Simulation summary

r²SCAN gives Gd3ZrAs4 (space group Pm-3m) a highest magnetic moment on any atom of 7.02 Bohr magnetons, a magnetization of 0.00 T, a spin polarization ratio at the Fermi energy (absolute value) of 0.0 % and a ferromagnetic stabilization energy relative to the lowest competing magnetic order of -9 meV per magnetic atom. r²SCAN gives KLa2MnS5 (space group #140) a highest magnetic moment on any atom of 3.58 Bohr magnetons, a magnetization of 0.21 T, a spin polarization ratio at the Fermi energy (absolute value) of 100 % and a ferromagnetic stabilization energy relative to the lowest competing magnetic order of 13 meV per magnetic atom. r2SCAN+U predicts that ordered W0.5Mo0.5F3 (space group #123) has a highest magnetic moment on any atom of 1.74 Bohr magnetons, a magnetization of 0.00 T and a ferromagnetic stabilization energy relative to the lowest competing magnetic order of -102 meV per magnetic atom. r²SCAN gives TiFeNi2 (space group #194) a highest magnetic moment on any atom of 2.39 Bohr magnetons, a magnetization of 0.47 T, a spin polarization ratio at the Fermi energy (absolute value) of 89 % and a ferromagnetic stabilization energy relative to the lowest competing magnetic order of 13.7 meV per magnetic atom. GGA-PBE gives CuAuF5 (space group #2) a highest magnetic moment on any atom of 0.59 Bohr magnetons, a magnetization of 0.00 T and a ferromagnetic stabilization energy relative to the lowest competing magnetic order of -88 meV per magnetic atom. r²SCAN gives CsNiO3 (space group #194) a highest magnetic moment on any atom of 0.24 Bohr magnetons, a magnetization of 0.14 T, a spin polarization ratio at the Fermi energy (absolute value) of 100 % and a ferromagnetic stabilization energy relative to the lowest competing magnetic order of 5 meV per magnetic atom. r²SCAN gives Ca3Mn2CoSi3 (space group #12) a highest magnetic moment on any atom of 3.66 Bohr magnetons, a magnetization of 0.00 T and a spin polarization ratio at the Fermi energy (absolute value) of 0.0 %. r²SCAN gives Mn2Ir4CuGa (space group #166) a highest magnetic moment on any atom of 3.50 Bohr magnetons, a magnetization of 0.00 T, a spin polarization ratio at the Fermi energy (absolute value) of 0.0 % and a ferromagnetic stabilization energy relative to the lowest competing magnetic order of -103.8 meV per magnetic atom. r²SCAN gives Ir2MnGa (space group #225) a highest magnetic moment on any atom of 3.78 Bohr magnetons, a magnetization of 0.00 T, a spin polarization ratio at the Fermi energy (absolute value) of 0.0 % and a ferromagnetic stabilization energy relative to the lowest competing magnetic order of -19 meV per magnetic atom. r²SCAN gives LuCuGaO4 (space group #160) a highest magnetic moment on any atom of 0.67 Bohr magnetons, a magnetization of 0.00 T, a spin polarization ratio at the Fermi energy (absolute value) of 0.0 % and a ferromagnetic stabilization energy relative to the lowest competing magnetic order of 0.0 meV per magnetic atom. r²SCAN predicts that Ba4Mn2Fe2O9 (space group P2) has a highest magnetic moment on any atom of 3.52 Bohr magnetons, a magnetization of 0.00 T and a ferromagnetic stabilization energy relative to the lowest competing magnetic order of -260 meV per magnetic atom. r2SCAN+U gives Cr2MoO6 (space group #18) a highest magnetic moment on any atom of 2.44 Bohr magnetons, a magnetization of 0.76 T and a ferromagnetic stabilization energy relative to the lowest competing magnetic order of 11 meV per magnetic atom. r²SCAN predicts that LiMnCr2O6 (space group #146) has a highest magnetic moment on any atom of 2.55 Bohr magnetons, a magnetization of 0.00 T and a ferromagnetic stabilization energy relative to the lowest competing magnetic order of -8 meV per magnetic atom. r2SCAN+D4 predicts that UXeF9 (space group #2) has a highest magnetic moment on any atom of 0.85 Bohr magnetons, a magnetization of 0.00 T and a ferromagnetic stabilization energy relative to the lowest competing magnetic order of -1 meV per magnetic atom. r2SCAN+U gives Cs2CoO3 (space group #187) a highest magnetic moment on any atom of 2.87 Bohr magnetons, a magnetization of 0.00 T and a ferromagnetic stabilization energy relative to the lowest competing magnetic order of -166 meV per magnetic atom. r2SCAN+U+rVV10 gives Mn2O2(SeO3) (space group P21/m) a highest magnetic moment on any atom of 3.27 Bohr magnetons, a magnetization of 0.00 T and a ferromagnetic stabilization energy relative to the lowest competing magnetic order of -55 meV per magnetic atom.